Formula & Symmetry & System & Functional & Remark & Result \\
\hline
rhombohedral BaTiO$_{3}$ & - & titanium-site zirconium & hybrid DFT (HSE06) & this charge state isn't settled & Zr–O nearest-neighbour bond length for charge +1 2.03 angstrom; distance of the Zr atom from the lattice site, charge +1 0.19 angstrom; Zr–O nearest-neighbour bond length for charge 0 2.04 angstrom; distance of the Zr atom from the lattice site, charge 0 0.18 angstrom \\
HfO$_{2}$ & Pca2$_{1}$, orthorhombic & hafnium-site zirconium & hybrid DFT (HSE06) & - & Zr–O nearest-neighbour bond length for charge 0 2.02 angstrom; distance of the Zr atom from the lattice site, charge 0 0.01 angstrom; Zr–O nearest-neighbour bond length for charge -4 2.08 angstrom; distance of the Zr atom from the lattice site, charge -4 0.47 angstrom \\